Compound, Space group, Case, Method, Remark, Formation energy [eV atom⁻¹]
La2Os4Ga3CuC2, #107, -, PBEsol, -, -0.27
Ta2SnSe4, #44, -, TM, doubtful: it includes the strain energy of another functional's geometry, -0.72
LuCuO2, #166, -, r2SCAN+rVV10, -, -2.61
La2Co3CuAs4, #115, -, PET-OMat-S (machine-learned potential), -, -0.74
Fr3KBr4, #65, -, LAK, -, -2.04
LaYFe2CSi2, #8, -, SCAN, doubtful: it includes the strain energy of another functional's geometry, -0.56
Cs2CuAuI6, I4/mmm, -, HSE06, -, -0.90
Zr2Pt3Se10, #12, -, r2SCAN+rVV10, -, -0.87
Zr3Pt3AlGa2, #38, -, PBEsol, -, -1.03
MgHN, #40, -, PBEsol, -, -0.68
Ni6Cu5Al, #71, -, HSE06, doubtful: it includes the strain energy of another functional's geometry, -0.01
Hf3Zr2S6Te4, #8, "free-standing 2D crystal, 1-layer slab", r2SCAN+D3(BJ), -, -1.44
Fe6Ga, #166, -, MACE-MPA-0 (machine-learned potential), -, -0.07
Ba3Si2GeO9, #166, -, LDA, -, -3.12
CoRhAs2P2, Pc, -, WC, doubtful: it includes the strain energy of another functional's geometry, -0.55
ordered AlAs0.5Sb0.5, #122, -, optB86b-vdW, -, -0.31
Hf3Zr2TaN6, P3m1, -, MACE-MPA-0 (machine-learned potential), -, -1.64
Ni6InPdSn3Sb, #25, -, HSE06, -, -0.24
BaLa3, #123, -, vdW-DF-cx, doubtful: it includes the strain energy of another functional's geometry, 0.08
Pt7Ni2, #162, -, PET-OMat-S (machine-learned potential), -, -0.05
YIrBi, #189, -, MS0, doubtful: it includes the strain energy of another functional's geometry, -0.67
Ba2N6BrCl, #6, -, HSE06, -, -0.91
PtAuAg2, #166, -, PET-OMat-S (machine-learned potential), -, -0.05
Pd2Cu2InSn, #107, -, vdW-DF2, doubtful: it includes the strain energy of another functional's geometry, -0.02